A Zn atom (with a share of the trapped electrons; neighbours O at 2.00, 2.00 and 2.40 Å; nearest metal In at 2.61 Å; 3.88 Å from the defect) at interstitial H (charge -1; as a hydroxyl; nearest metals Zn at 2.3 Å, Ga at 2.3 Å, In at 2.6 Å, In at 2.8 Å and In at 2.8 Å) in a-InGaZnO₄ (low density, 4.75 g/cc) was studied in LAK ΔSCF on r2SCAN geometries (remark: not checked against measurements; a learned potential made the glass; it may ionize in a larger cell; metals trap two of the electrons, and in HSE06 such forms are almost never as stable as charge +1; includes a lasting rearrangement of the glass; without the cell's charged background, about 0.2 eV higher per unit of positive charge), where its Zn 2p BE shift vs. mean Zn BE of the defect-free film equals 0.03 eV.